GaBP2 (P-4m2), +1.2% biaxial strain in the (110) plane; WC; volume: 16.0 Å³/atom
monoclinic CdPd5 (#10); PET-OMAD-S (machine-learned potential); highest zone-centre vibration of the computed cell: 218.0 cm⁻¹